crystal, space group, case, functional, remark, C_Q(¹¹⁵In) [MHz], atomic spin population (Voronoi partitioning) [electrons]
bixbyite In2O3, Ia-3, "Mg–F complex (Mg_In–F_i), charge -1, spin 1/2, on the In site with 6 O at a mean 2.18 Å, about C1 symmetry, nucleus: In with 6 O at 2.15 to 2.28 Å and 1 F at 2.16 Å, 2.18 Å from the atom with the most spin", DD-PBE0 on HSE06 geometries, "a lower, rearranged state exists", -104, -0.005